DFT results

r2SCAN+rVV10 predicts that Ir(111) under a methylated silica monolayer that faces it with 4 methyl groups per Si8O12 cell (a model of a low-k dielectric) (remark: not checked against measurements; an idealized interface) has a work of adhesion of 0.228 J/m².
PBEsol ΔSCF on r2SCAN+rVV10 geometries predicts that a surface Al atom (bonded to 8 Ni and 6 Al; 2.1 Å below the surface's top heavy atom; one of 8 alike) of bare, unpassivated (110) NiAl (remark: its lab check passed, but had no case like this; its calibration, in a metal, may not carry over) has a core-level Al 2p3/2 binding energy (from the Fermi level, calibrated to one measured line) of 72.30 eV.
r2SCAN+rVV10 gives wurtzite AlN with Er on 41.7% of the cation sites (stress-free, one quasi-random Al28Er20N48 cell) (remark: this method missed its lab check) an optical permittivity perpendicular to c of 5.31 and an optical permittivity along c of 5.43.
transition-state theory on r2SCAN+rVV10 predicts that the reaction BCl3 → BCl2* + Cl* (dissociative adsorption) on Ir(111) clean surface (lateral cell area of 1.02 nm²) (remark: this method missed its lab check on barriers) has a log10 of the rate constant of crossing the barrier in s⁻¹ (from the adsorbed state, 100 °C) of 11.9.
r2SCAN+rVV10 gives AsH3 on Si(100)(2×1) with a single NH2 and a single H on each dimer, the NH2 groups aligned on one side of the row (adsorbed as the whole molecule, 0.85 per square nanometre) a deformation energy of the surface of 0.01 eV, a deformation energy of the adsorbate of 0.00 eV, an interaction energy of the deformed adsorbate and surface of -0.21 eV, a nonlocal dispersion term of the adsorption energy of -0.14 eV, a zero-point energy change on adsorption of 0.04 eV and a highest harmonic wavenumber of the adsorbate of 2204 cm-1.
PBE0-D3(BJ) gives the gas-phase reaction GeEt2 → GeEt + Et a bond dissociation enthalpy at 298 K of 247.4 kJ/mol and a reaction entropy at 298 K and 1 bar of 187 J/(mol K).
HSE06 on r2SCAN geometries gives an In atom (bonded to 5 O; to 6 O without the defect; 2.79 Å from the defect) at interstitial H (charge -1; as a hydroxyl; nearest metals Ga at 2.3 Å, In at 2.5 Å, Ga at 2.6 Å, In at 2.8 Å and Ga at 2.9 Å) in amorphous oxide with a metal composition of In:Ga:Zn = 1:2:1 (remark: such values missed their lab check, which had only other elements; a learned potential made the glass; it may ionize in a larger cell; metals trap two of the electrons, and in HSE06 such forms are almost never as stable as charge +1; includes a lasting rearrangement of the glass) a quadrupole coupling C_Q of ¹¹⁵In of 226 MHz.
r2SCAN+rVV10 predicts that La-doped layered hexagonal GaN (16.7% of cation sites, layers held flat) (film constrained in plane to the (0001) net of the wurtzite phase, equibiaxial strain +2%, alloy modeled by one Ga40La8N48 SQS) (remark: not checked against measurements) has a lattice constant a of 3.379 Å and a lattice constant c of 5.207 Å.
harmonic transition-state theory on optB88-vdW//rev-vdW-DF2 gives the MoSi2(112) surface reaction MoF6* → MoF5* + F* (tetragonal structure, Si-terminated slab, 16.9 at./nm² of preadsorbed Si) (lateral cell area: 1.24 nm²) (remark: the same calculation in rev-vdW-DF2 missed its lab check on clean surfaces' barriers; the layer rearranges into a lower form than its reference; the layer has a lower arrangement that the search missed; the surface itself rearranges; counts from the reactant's rearranged layer; only an estimate, as no saddle converged; further bonds break past the saddle) a log10 of the forward rate constant in s⁻¹ (200 °C) of 12.2, a log10 of the forward rate constant in s⁻¹ (300 °C) of 12.3 and a log10 of the forward rate constant in s⁻¹ (400 °C) of 12.4.
HSE06 ΔSCF on r2SCAN+rVV10 geometries gives a surface Hf atom (bonded to 3 O and 4 F, and to O of the adsorbate; 2.1 Å below the adsorbate-free surface's top heavy atom) beside intact adsorbed MoO2Cl2 on fluorinated monoclinic HfO2(-111), with 18.3 F per nm² (coverage 0.76 per nm²) (remark: its lab check passed, but had no case like this; the surface is metastable, as it has a lower form; its calibration, in a metal, may not carry over; a bond of the surface opens; less sure for a transition metal in a compound) a core-level Hf 4f7/2 binding energy (from the vacuum level of the adsorbate-free surface, calibrated to one measured line) of 24.85 eV.
r2SCAN-D4//ωB97X-D3(BJ) gives the gas-phase dissociation WF5(OEt) → WF4(OEt) + F (remark: not checked against measurements) a bond dissociation energy at 0 K of 5.33 eV.
r2SCAN-D4//PBE0-D3(BJ) gives the gas-phase reaction SeMeI → SeMe + I (remark: spin-orbit coupling is treated only roughly) a bond dissociation enthalpy at 298 K of 172.1 kJ/mol.